Within GGA-PBEsol, CsRbSr2As2 [#99] is found to have an elastic stiffness c13 of 13.89 GPa, an elastic stiffness c33 of 33.23 GPa, an elastic stiffness c44 of 2.90 GPa, a Poisson's ratio νH in the Hill approximation of 0.332, a longitudinal wave velocity of the polycrystalline aggregate of 2.726 km s⁻¹ and a shear sound speed (polycrystalline) of 1.368 km s⁻¹.
Within HSE, ZrAgZnIn [#99] is found to have an elastic stiffness c13 of 76.94 GPa, an elastic stiffness c33 of 120.3 GPa, an elastic stiffness c44 of 60.35 GPa, a Poisson's ratio νH in the Hill approximation of 0.305, a longitudinal wave velocity of the polycrystalline aggregate of 4.243 km s⁻¹ and a shear sound speed (polycrystalline) of 2.245 km s⁻¹.
Within GGA-PBEsol, MgSc3Mn2 [P4/mmm] is found to have an elastic stiffness c13 of 52.71 GPa, an elastic stiffness c33 of 87.35 GPa, an elastic stiffness c44 of 48.22 GPa, a largest single-site spin moment (m_max) of 1.864 μ_B, a Poisson's ratio νH in the Hill approximation of 0.281 and a longitudinal wave velocity of the polycrystalline aggregate of 5.342 km s⁻¹.
Within GGA-PBEsol, CsBaP [#129] is found to have an elastic stiffness c13 of 12.27 GPa, an elastic stiffness c33 of 32.58 GPa, an elastic stiffness c44 of 2.20 GPa and a Poisson's ratio νH in the Hill approximation of 0.346.
Within GGA-PBEsol, NaLiBe2As2 [#164] is found to have an elastic stiffness c13 of 14.07 GPa, an elastic stiffness c33 of 44.62 GPa, an elastic stiffness c44 of 20.52 GPa, a Poisson's ratio νH in the Hill approximation of 0.197, a longitudinal wave velocity of the polycrystalline aggregate of 5.438 km s⁻¹ and a shear sound speed (polycrystalline) of 3.339 km s⁻¹.
Within GGA-PBEsol, TlMgRhI6 [#149] is found to have an elastic stiffness c13 of 12.38 GPa, an elastic stiffness c33 of 17.21 GPa, an elastic stiffness c44 of 8.68 GPa, a Poisson's ratio νH in the Hill approximation of 0.315, a longitudinal wave velocity of the polycrystalline aggregate of 2.234 km s⁻¹ and a shear sound speed (polycrystalline) of 1.162 km s⁻¹.
Within HSE, Pt2AgIn [P4/mmm] is found to have an elastic stiffness c13 of 141.6 GPa, an elastic stiffness c33 of 230.4 GPa, an elastic stiffness c44 of 74.91 GPa, a Poisson's ratio νH in the Hill approximation of 0.343, a longitudinal wave velocity of the polycrystalline aggregate of 4.035 km s⁻¹ and a shear sound speed (polycrystalline) of 1.974 km s⁻¹.
Within GGA-PBEsol, Zn5SSe2Te2 [#160] is found to have an elastic stiffness c13 of 35.08 GPa, an elastic stiffness c33 of 111.1 GPa, an elastic stiffness c44 of 23.32 GPa, a Poisson's ratio νH in the Hill approximation of 0.301, a longitudinal wave velocity of the polycrystalline aggregate of 4.212 km s⁻¹ and a shear sound speed (polycrystalline) of 2.246 km s⁻¹.